DFT results

Calculations on a sheet of ZrTiSe2Te2 (Pm) (1 layer) with optB88-vdW (remark: doubtful: it includes the strain energy of another functional's geometry) yield a formation energy of -0.94 eV per atom.
Calculations on HfCo2Si (P4/mmm) with GGA-PBE (remark: doubtful: it includes the strain energy of another functional's geometry) yield a formation energy of -0.44 eV per atom.